Computed values

formula  space group  system  functional  result
CrCaO2  P4/mmm, No. 123  on the lattice of CaCuO2  LDA  magnetic moment per atom 0.47 μB/atom
Cd3MgSeTe3  R3m, No. 160  -  LDA  effective mass of electrons 0.08 m0
AuSn3Nb8C4  Imm2, No. 44  -  HSE06  V/N 15.4 Å³ per atom
AuLi3S2  R32, No. 155  -  MACE-MPA-0 (machine-learned potential)  lowest optical-branch frequency at the BZ center (negative for an imaginary mode) -104.5 cm-1
Cd6ZnBa  P4/mmm, No. 123  +2% biaxial strain in the (110) plane  r²SCAN  a-axis length 4.695 angstrom; cell parameter along the c axis 9.467 angstrom; theoretical density 6.986 g/cc; mean nearest-neighbor separation 2.922 angstrom; shortest Zn–X distance (X in the first shell) 2.797 angstrom; distance from zinc to the furthest atom in its first coordination sphere 2.797 angstrom
LiIn5S4Se4  P-42m  -1% uniaxial strain along [110]  PBEsol  total energy per atom referenced to zero strain 0.588 meV/atom; uniaxial stress σ (positive in tension) -0.614 GPa
Cu21AuIr2  P2/m, No. 10  -  PBEsol  V/N 11.9 Å³ per atom
CdSe (cadmium selenide)  Fm-3m, No. 225  -  rSCAN  mean Fermi speed 3.205 10⁵ m/s
CaSrPb2Te4  P2/m, No. 10  -  PBEsol  theoretical VBM–CBM gap 1.42 eV
Ga2CoRh4Mg  P4/mmm, No. 123  -  LDA (VWN)  D(E) averaged from about 0.2 eV below to about 0.2 eV above E_F 0.831 states/eV per atom; spin polarisation in the vicinity of the Fermi level -56.91 %; maximum atom-resolved spin moment 1.945 μ_B
MgZnS2  Pmc21  -  PBEsol  theoretical smallest direct gap 2.630 eV
Ta2Sn2S5Se3  P3m1, No. 156  at 3 GPa  r²SCAN+D3(BJ)  V/N 20.8 Å³ per atom